DFT results

WC run on SnGeSTe [Cm], -2% uniaxial strain along [010] finished: calculated Eg^dir = 0.333 eV